Simulation summary

## Sc4In2TeO12 (P1)
DFT (r2SCAN) results
theoretical density: 5.45 g cm⁻³
decomposition energy ΔEd (compound minus competing phases): 18 meV atom⁻¹
cohesive energy: 5.79 eV/atom

## Ba3MnAsF5 (P4/nmm)
r2SCAN+U results
theoretical density: 5.07 g cm⁻³
decomposition energy ΔEd (compound minus competing phases): -97 meV atom⁻¹

## K3Ag2Te6 (I4/mmm)
r2SCAN+rVV10 results
theoretical density: 5.12 g cm⁻³
decomposition energy ΔEd (compound minus competing phases): 11 meV atom⁻¹
cohesive energy: 2.80 eV/atom
density of states at the Fermi energy: 0.38 per eV per atom

## Ba3GaO3(BO3) (P21), ISPIN = 1
r2SCAN+U results
theoretical density: 5.38 g cm⁻³

## LiCuMnTe2 (Fdd2)
DFT (r2SCAN) results
theoretical density: 5.25 g cm⁻³
cohesive energy: 3.20 eV/atom

## MnVO3 (P-1)
r2SCAN+U results
theoretical density: 4.82 g cm⁻³
decomposition energy ΔEd (compound minus competing phases): 12 meV atom⁻¹

## As2O3 (C2)
r2SCAN+rVV10 results
theoretical density: 3.68 g cm⁻³
cohesive energy: 4.20 eV/atom
experiment: As2O3 (amorphous): density = 3.74 g/cm³ (298 K); As2O3 (phase not stated): cohesive energy = 4.16 eV per atom (heats of formation)

## KTaF6 (Fm-3m)
DFT (r2SCAN) results
theoretical density: 2.94 g cm⁻³
cohesive energy: 5.26 eV/atom